DFT results

When a neutral F vacancy (site 3 of 3) in AgHgF6 (P-1) (32-atom cell, from the pure elements) is calculated with HSE06 (remark: doubtful: it includes the strain energy of another functional's geometry), the E<sub>f</sub> is -0.46 eV.
We ran PET-MAD-S 1.6 (machine-learned potential) on a neutral Ge-on-C antisite (site 1 of 3) in Ge8Si5C3 (Cm) (48-atom cell, from the pure elements) and found that its E<sub>f</sub> is -1.55 eV.
When neutral antisite As on the P sublattice (site 5 of 6) in triclinic ordered Ga<sub>0.5</sub>Al<sub>0.5</sub>P<sub>0.75</sub>As<sub>0.25</sub> (P1) (supercell size: 32 atoms, reference: pure elements) is calculated with PBEsol, the E<sub>f</sub> is 0.27 eV.
We ran LDA on a neutral native Al interstitial in orthorhombic Ca<sub>4</sub>Al<sub>3</sub>Si (Pmm2) (supercell size: 32 atoms, reference: pure elements) (remark: doubtful: it includes the strain energy of another functional's geometry) and found that its E<sub>f</sub> is 0.22 eV.
We ran r²SCAN on a neutral Ni vacancy (site 2 of 2) in hexagonal PtNi<sub>6</sub>Sn (P-6m2) (supercell size: 24 atoms, reference: pure elements) and found that its E<sub>f</sub> is 0.80 eV.
We ran LDA on a neutral native Te interstitial in trigonal InGeGaTe<sub>3</sub> (P3m1) (supercell size: 24 atoms, reference: pure elements) (remark: doubtful: it includes the strain energy of another functional's geometry) and found that its E<sub>f</sub> is 2.48 eV.
When neutral antisite N on the C sublattice in monoclinic Hf<sub>2</sub>Nb<sub>2</sub>CN<sub>3</sub> (P2/m) (supercell size: 32 atoms, reference: pure elements) is calculated with HSE06 (remark: doubtful: it includes the strain energy of another functional's geometry), the E<sub>f</sub> is -1.59 eV.
We ran r²SCAN on a neutral F vacancy (4-fold site) in trigonal CsRbTeF<sub>6</sub> (P3) (supercell size: 27 atoms, reference: pure elements) and found that its E<sub>f</sub> is 4.22 eV.
When a neutral N interstitial in RuPdSi4 (R-3m) (24-atom cell, from the pure elements) is calculated with r²SCAN, the E<sub>f</sub> is -0.02 eV.
When neutral antisite Se on the Hg sublattice (site 3 of 3) in trigonal Cd<sub>2</sub>Hg<sub>3</sub>ZnSe<sub>6</sub> (P3m1) (supercell size: 36 atoms, reference: pure elements) is calculated with HSE06 (remark: doubtful: it includes the strain energy of another functional's geometry), the E<sub>f</sub> is 2.09 eV.
We ran r2SCAN+D3(BJ) on a neutral native O interstitial in monoclinic CaH<sub>2</sub>ZnSiO<sub>5</sub> (Cc) (supercell size: 40 atoms, reference: pure elements) (remark: doubtful: it includes the strain energy of another functional's geometry) and found that its E<sub>f</sub> is 1.35 eV.
When a neutral N interstitial in In3Ga5N8 (Pm) (32-atom cell, from the pure elements) is calculated with r²SCAN, the E<sub>f</sub> is 3.71 eV.
When neutral antisite Sc on the Ge sublattice in tetragonal ScZn<sub>2</sub>Ge (P4/mmm) (supercell size: 32 atoms, reference: pure elements) is calculated with HSE06 (remark: doubtful: it includes the strain energy of another functional's geometry), the E<sub>f</sub> is 2.04 eV.
When neutral antisite Ir on the La sublattice in tetragonal La<sub>2</sub>IrAu<sub>3</sub>Al<sub>4</sub> (P-4m2) (supercell size: 30 atoms, reference: pure elements) is calculated with PET-MAD-S 1.6 (machine-learned potential), the E<sub>f</sub> is 4.20 eV.
We ran MACE-MPA-0+D3(BJ) (machine-learned potential) on a neutral native In interstitial in rhombohedral CsYIn<sub>2</sub>Br<sub>6</sub> (R3) (supercell size: 30 atoms, reference: pure elements) and found that its E<sub>f</sub> is 0.57 eV.
When a neutral Rb vacancy (7-fold site) in triclinic RbMnO<sub>2</sub> (P-1) (supercell size: 24 atoms, reference: pure elements) is calculated with HSE06 (remark: not the ground state), the E<sub>f</sub> is 2.38 eV.
When neutral antisite S on the Se sublattice (site 3 of 3) in monoclinic ordered InTe<sub>0.375</sub>Se<sub>0.375</sub>S<sub>0.25</sub> (Pm) (supercell size: 32 atoms, reference: pure elements) is calculated with BEEF-vdW (remark: doubtful: it includes the strain energy of another functional's geometry), the E<sub>f</sub> is -0.18 eV.
We ran r²SCAN on neutral interstitial Ar in tetragonal Ba<sub>2</sub>Mg<sub>4</sub>Sn<sub>3</sub>Sb (P-4m2) (supercell size: 30 atoms, reference: pure elements) and found that its E<sub>f</sub> is 3.80 eV.
When a neutral Sb vacancy (site 1 of 3) in orthorhombic InGa<sub>5</sub>As<sub>3</sub>Sb<sub>3</sub> (Pmm2) (supercell size: 24 atoms, reference: pure elements) is calculated with PET-OMAD-S (machine-learned potential), the E<sub>f</sub> is 1.77 eV.
When neutral antisite Ge on the Te sublattice (next to 3 Ag and 3 Sb) in rhombohedral Ag<sub>4</sub>GeSb<sub>3</sub>Te<sub>8</sub> (R-3m) (supercell size: 32 atoms, reference: pure elements) is calculated with r²SCAN, the E<sub>f</sub> is 1.13 eV.
When a neutral native As interstitial in monoclinic ordered Ga<sub>0.25</sub>Al<sub>0.75</sub>As (Cm) (supercell size: 32 atoms, reference: pure elements) is calculated with PBEsol (remark: doubtful), the E<sub>f</sub> is 3.18 eV.
When a neutral Co vacancy (next to 10 Co and 2 Ir) in cubic IrCo<sub>7</sub> (Fm-3m) (supercell size: 32 atoms, chemical potential limit: Ir-rich) is calculated with HSE06 (remark: doubtful: it includes the strain energy of another functional's geometry), the E<sub>f</sub> is 1.55 eV.
We ran HSE06 on a neutral Au vacancy (10-fold site) in Au4Ag7 (P-6m2) (33-atom cell, Au-rich) (remark: doubtful: it includes the strain energy of another functional's geometry) and found that its E<sub>f</sub> is 0.70 eV.
When a neutral Se vacancy (site 3 of 6) in trigonal ordered WSe<sub>1.5</sub>Te<sub>0.5</sub> (P3m1) (supercell size: 36 atoms, reference: pure elements) is calculated with r2SCAN+rVV10, the E<sub>f</sub> is 3.56 eV.